We ran B3LYP-D4/C-PCM with no outer waters on aqueous [TaO(C2H3O2)2(OH)2(H2O)]⁻ (distorted octahedral, singlet, ligand bound by 2 carboxyl O; ligand, in any protonation state: acetate) and found that its minimum Ta–O_carboxyl bond distance is 2.109 Å, its longest Ta–O(carboxyl) bond length is 2.262 Å, its Ta–O_oxo distance is 1.774 Å, its minimum tantalum–oxygen bond length to an OH ligand is 1.959 Å, its greatest tantalum–oxygen distance to coordinated OH⁻ is 1.965 Å and its length of the Ta–O(aqua) bond is 2.205 Å.